| crystal | system | method | remark | result |
|---|---|---|---|---|
| N_O with an additional H near the a-SiO2/a-InGaZnO4 interface, model 2 | at a depth of 1.5 Å in amorphous InGaZnO4 from interface 1 | r2SCAN | one site in one model; an unsure charge correction; the passivant doesn't stay bonded at the defect; includes a wider rearrangement of the stack; its depth differs with its charge; not checked against measurements | H binding energy at fixed charge state q = +3 (free-atom reference, positive = bound) 4.78 eV |
| N on O's site with added H near the interface of amorphous HfO2 on amorphous InGaZn4O7 | 6.7 Å into the amorphous InGaZn4O7 from interface 1 | r2SCAN | one site in one model; includes a wider rearrangement of the stack; the passivant doesn't stay bonded at the defect; its depth differs with its charge; not checked against measurements | H binding energy at fixed charge state q = +3 (free-atom reference, positive = bound) 4.12 eV; H binding energy at fixed charge state q = +2 (free-atom reference, positive = bound) 3.79 eV; energy required to remove the H atom to a free atom, with the Fermi level at the VBM of amorphous InGaZn4O7 4.43 eV |
| V_O + H near the interface of a-Al2O3 on a-InGaZnO4 | at a depth of 5.1 Å in amorphous Al2O3 from interface 1 | r2SCAN | one site in one model; a nearby site is lower; a lower state of another sort isn't counted; a lower structure may be missing; the passivant doesn't stay bonded at the defect; not checked against measurements | energy required to remove the H atom to a free atom, with the Fermi level at the VBM of amorphous InGaZnO4 4.96 eV; H binding energy with E_F at midgap of a-InGaZnO4 (free-atom reference, positive = bound) 4.20 eV; energy gain on capture of a free H atom (positive if bound), Fermi level at the a-InGaZnO4 conduction band minimum 3.45 eV |